Calculated properties

SnSiGe₂ (Fmm2); MS2 (remark: doubtful); mixing enthalpy with respect to Fmmm SnGe and Fmmm SiGe 20.50 meV/atom